{"compound": "orthorhombic SrMg2O3", "space_group": "#71", "method": "r2SCAN0", "clamped-ion dielectric permittivity ε(∞)": 3.04, "lowest zone-centre optical mode frequency [cm^-1]": 119, "wavenumber of the highest vibrational mode at the Brillouin zone center with TO–LO splitting [cm^-1]": 704}
{"compound": "Tl2MgSnTe4", "space_group": "I-42m", "system": "temperature: 300", "method": "r2SCAN+rVV10", "phonon thermal conductivity κ_ph in the direction where it is highest, from the Boltzmann equation with r2SCAN at 300 K [W/mK]": 0.57, "Tr(κ_L)/3 of the isotopically pure material at 300 K (BTE, r2SCAN functional) [W/mK]": 0.38, "four-phonon (4ph) share of scattering among the phonons responsible for heat transport at 300 K from the Peierls–Boltzmann equation in r2SCAN [%]": 28.1, "MFP below which phonons contribute 50% of κ_lat at 300 K (r²SCAN, BTE) [nm]": 4.5, "lattice thermal conductivity along the a axis at 300 K from the Boltzmann transport equation with r2SCAN [W/mK]": 0.28, "κ_lat,b (300 K, BTE, r2SCAN) [W/mK]": 0.28}
{"compound": "tetragonal MgO2", "space_group": "#140", "method": "r²SCAN", "magnetic moment per atom [μB/atom]": 0.00}
{"compound": "orthorhombic PbTa2O6 (101)", "space_group": "#62", "method": "r²SCAN", "valence band maximum below the vacuum level [eV]": 5.74}
{"compound": "CdZnSe2", "space_group": "P3m1", "system": "carriers: electrons", "method": "PBEsol, with HSE06's band energies", "percentage of n-type resistivity due to acoustic-phonon scattering, rounded to the nearest 5% [%]": 5, "n-type density-of-states effective mass from HSE06 bands [m_0]": 0.13}
{"compound": "CaRhSn2", "space_group": "Cmcm", "system": "(041) surface", "method": "r²SCAN", "surface energy per unit area [J m-2]": 0.82}
{"compound": "trigonal V2WO6", "space_group": "#162", "method": "r2SCAN+U", "ρ_calc [g/cm^3]": 6.85, "energy relative to competing phases [meV per atom]": 47, "experiment": "V2WO6 (trirutile, P42/mnm): density 6.64 g/cm³ (powder, X-ray density)"}
{"compound": "trigonal HfTeSe", "space_group": "#156", "system": "temperature: 300, bands: hse06, doping: 20", "method": "r2SCAN's bands fitted to HSE06's (with spin-orbit coupling)", "band gap E_g used in the calculation (HSE06 including spin–orbit interaction, overlap counted as negative) [eV]": 0.12}
{"compound": "orthorhombic Cs2SrCdBiAs", "space_group": "#55", "method": "r2SCAN+rVV10", "ρ_calc [g/cm^3]": 5.82, "cohesion energy [eV atom⁻¹]": 2.44}
{"compound": "tetragonal Pt3Zn2Ga (103)", "space_group": "#123", "method": "r2SCAN+rVV10", "electron work function [eV]": 5.02}
{"compound": "cubic Sn4Bi3", "space_group": "#220", "method": "r2SCAN+rVV10", "enthalpy of formation [eV atom⁻¹]": 0.14}
{"compound": "K4BeSb2", "space_group": "R-3m", "method": "r2SCAN+rVV10", "ρ_calc [g/cm^3]": 2.44, "energy relative to competing phases [meV per atom]": -2, "cohesion energy [eV atom⁻¹]": 2.36}